DFT results

tetragonal CoV8(301) surface [I4/mmm] / r2SCAN / work function: 4.59 eV